DFT results

| formula | space group | system | theory | workfunction [eV] |
|---|---|---|---|---|
| RuRh2Pt | I4/mmm | (100) surface, 3.8 Å film | LDA | 5.45 |